DFT results

## C6H4F8N2O6 [P-1], at 1 GPa
HISS results
calculated smallest valence-to-conduction band gap at the same k-point: 7.323 eV

## BaTi₂O₅ [Pnma], +1.5% biaxial strain in the (100) plane
B3PW91 results
calculated smallest valence-to-conduction band gap at the same k-point: 4.913 eV

## CaTiO₃ [P4mm]
GW (G0W0@PBEsol) results
calculated smallest valence-to-conduction band gap at the same k-point: 4.761 eV
lab value: CaTiO3 (orthorhombic perovskite, Pnma): smallest direct gap 3.5 eV (Gamma-Gamma, approximate)

## BaSrHfS₄ [P2₁/m]
HSE06 results
calculated smallest valence-to-conduction band gap at the same k-point: 3.442 eV

## CuBC₄N₄ [P-43m], +2% biaxial strain in the (110) plane
HSE06 results
calculated smallest valence-to-conduction band gap at the same k-point: 4.870 eV
elastic strain energy: 2.020 meV per atom
mean in-plane stress σ∥ (positive = tensile): 1.123 GPa

## Nb₄Ir₄Ga₂BiSb [I-4]
LDA results
calculated smallest valence-to-conduction band gap at the same k-point: 0.307 eV

## Sr₃ZrTi₂O₉ [P-3m1]
GW (G0W0@HSE06) results
calculated smallest valence-to-conduction band gap at the same k-point: 4.530 eV

## Li9BiSb2 [Immm], +1.5% biaxial strain in the (001) plane
r2SCAN results
calculated smallest valence-to-conduction band gap at the same k-point: 1.079 eV

## Cs₂SO₃ [P-3m1]
evGW@r2SCAN results
calculated smallest valence-to-conduction band gap at the same k-point: 7.552 eV

## ordered CaSrSi₀.₅Ge₀.₅ [P-4m2], at 4.5 GPa
PBEsol+D3 results
remark: doubtful: the gap is so narrow that the bands may be crossed or inverted
calculated smallest valence-to-conduction band gap at the same k-point: 0.119 eV

## Al₂Te₃ [I4₁md]
HSE06 results
calculated smallest valence-to-conduction band gap at the same k-point: 2.613 eV
lab value: Al2Te3 (hexagonal, P63mc): band gap 2.3 eV

## XeF₄ [I4/m], +1.5% shear strain between [001] and [110]
HSE06+D3 results
calculated smallest valence-to-conduction band gap at the same k-point: 5.393 eV
elastic strain energy: 0.274 meV per atom
stress in shear: 0.032 GPa

## Sc₂S₂Te [P-3m1]
CAM-B3LYP results
calculated smallest valence-to-conduction band gap at the same k-point: 4.698 eV

## ordered GeS₀.₂₅Se₀.₇₅ [Pm]
rev-vdW-DF2 results
calculated smallest valence-to-conduction band gap at the same k-point: 0.975 eV

## C₁₈H₁₀S₄ [P-1], at 8 GPa
GW (G0W0@r2SCAN) results
calculated smallest valence-to-conduction band gap at the same k-point: 1.343 eV

## C8H7ClO2Ru [P-1]
HSE06+D3(BJ) results
calculated smallest valence-to-conduction band gap at the same k-point: 4.025 eV